DFT results

[DFT (r2SCAN)] Co2LiSi (Fm-3m), on the lattice of Co2FeSi: bulk modulus = 118 GPa
[r²SCAN+D3(BJ)-ATM] C₁₈H₈N₄O₂ (C2/m): computed band gap = 1.7 eV